First-principles data

Formula; Symmetry; Case; Functional; Remark; Result
MoYN3; No. 11; -; HSE; -; V/N 15.2 Å3/atom
Sn4Al; -; (001) film, ca. 13 Å thick, outermost tin exchanged for lead; HSE; -; workfunction 3.93 eV
Zn2Hg2CdS5; No. 8; -; PET-OMat-S (machine-learned potential); -; compression modulus 57 GPa
SnIn2ZnAs4; No. 121; Te-on-As substitution (Te_As), 1 out of 16; GGA-PBEsol; -; theoretical E_gap (HOMO-LUMO) 0.000 eV
Hf2VS4Te2; C2/m; -; rev-vdW-DF2; -; total magnetic moment per atom 0.17 μB/atom
L12 Pt3Mg(111) surface; -; 11.3 Å thick film; DFT-LDA; -; D(E) averaged from about 0.2 eV below to about 0.2 eV above EF 0.928 states/eV per atom
ScPd6PbGe; P-6; -; WC; -; V/N 16.3 Å3/atom
SnPd14Sb; No. 123; neutral Sn on the Pd site (Sn_Pd) (site 4 of 5), relative to the pure elements, supercell of 32 atoms; HSE; doubtful: it includes the strain energy of another functional's geometry; defect formation enthalpy ΔHf -2.72 eV
ZnCdSSe(010) surface; No. 6; 14.1 Å thick film; vdW-DF-cx; -; E_vac − E_VBM 5.72 eV
SnSb2Te4; No. 166; Co-on-Sb substitution (Co_Sb), 1 out of 8; HISS; -; "theoretical widest band gap in the vicinity of the Fermi level 0.605 eV; theoretical E_gap (HOMO-LUMO) 0.605 eV"
Co7Rh2Ru3; No. 156; -; HSE; -; "D(E) averaged from about 0.4 eV below to about 0.4 eV above EF 0.488 states/eV per atom; DOS spin polarization near EF -18.45 %; largest on-site spin moment 2.319 μ_B"
La3PSe2; C2/m; (010) surface, 6.4 Å film; GGA-PBEsol; doubtful; workfunction 2.72 eV
Pd3Au3Cu2; Immm; (100) surface, 3.9 Å film; rev-vdW-DF2; -; D(E) averaged from about 0.2 eV below to about 0.2 eV above EF 0.635 states/eV per atom
FeMn3Co2Pt4; Amm2; -; PET-OMat-S (machine-learned potential); not the ground state; "arithmetic mean of the Voigt and Reuss shear moduli 30.34 GPa; VRH-averaged elastic modulus E 85.44 GPa; highest Gamma-point phonon wavenumber of the calculated cell 270.2 cm-1; FeCo5Pt4–FeMn5Pt4 mixing energy (Amm2 endmembers as reference) -23.44 meV/atom; Poisson's ratio νH in the Hill approximation 0.408; polycrystalline longitudinal sound velocity 3.830 km s⁻¹"
Al3Ga3Sb2PAs3; No. 8; -; HSE; -; minimum interatomic distance 2.359 Å
Cs2Cd2OSe2; C2/m; -; HISS+SOC; -; "theoretical lowest direct band-gap energy E_dir 2.839 eV; harmonic average of the effective mass of holes over crystal directions 0.775 m_0"
Mn2Ge; No. 194; -; r²SCAN; -; "D(E) averaged from about 0.4 eV below to about 0.4 eV above EF 0.548 states/eV per atom; DOS spin polarization near EF -23.12 %; largest on-site spin moment 3.465 μ_B"
SnAgPd4(100) surface; No. 12; 16.8 Å thick film; PET-OMAD-S (machine-learned potential); -; surface formation energy 1.59 J/m^2
Ni3TiSi4; No. 26; neutral Ni vacancy defect (Vac_Ni) (12-fold site), relative to the pure elements, supercell of 32 atoms; GGA-PBEsol; -; defect formation enthalpy ΔHf 1.86 eV
Rh5VSc2B2; No. 127; -; r²SCAN; -; "D(E) averaged from about 0.4 eV below to about 0.4 eV above EF 0.391 states/eV per atom; DOS spin polarization near EF 38.93 %; largest on-site spin moment 1.330 μ_B"
Fe2YLaCGe2(010) surface; No. 8; 8.0 Å thick film; GGA-PBEsol; -; surface formation energy 1.99 J/m^2
trirutile-type Ta2NiO6; -; Cd-on-Ni substitution (Cd_Ni), 1 out of 4; HSE; doubtful: it includes the strain energy of another functional's geometry; substitution energy E_sub 1.17 eV
MoSrF6; No. 87; -; SevenNet-0 (machine-learned potential); -; "arithmetic mean of the Voigt and Reuss shear moduli 14.78 GPa; VRH-averaged elastic modulus E 37.87 GPa; elastic constant C11 36.56 GPa; elastic constant C12 25.82 GPa; elastic constant C13 7.26 GPa; elastic constant C33 121.5 GPa"
Pd2PtTe3Se3; No. 146; -; r²SCAN+D3(BJ); -; "lattice parameter a 6.760 Å; cell length c 15.06 Å; density 8.589 g/cc; avg. NN distance rNN 2.602 Å; avg. interlayer spacing 5.019 Å"